Computed values

When the reaction MoCl5 → MoCl4* + Cl* at a full inhibitor layer of octylphosphonic acid (bound by OctPO3H2 → PC8H18O3* + ½ H2; 5.0 per nm²), less one molecule per cell, on clean TiN (100) facet (surface cell area 1.78 nm²) is calculated with rev-vdW-DF2//r²SCAN+rVV10 (remark: not checked against measurements; a product has no bond to the surface, and might desorb), the reaction energy to the adsorbed products, relative to the separated reactants is -1.41 eV. We ran optB88-vdW//r²SCAN+rVV10 on the reaction O-H* + HfCl4 → O-HfCl3* + HCl at a full inhibitor layer of butanethiol (bound by BuSH + NH2* → C4H9S* + NH3; 3.8 per nm²), less one molecule per cell, on amine-functionalized monoclinic HfO₂(001) bearing 3.8 bridging NH₂ and 3.8 bridging OH groups per square nanometer (surface cell area 1.06 nm²) (remark: not checked against measurements; the slab has a lower form) and found that its reaction energy from the separated reactants to the separated products is -0.32 eV.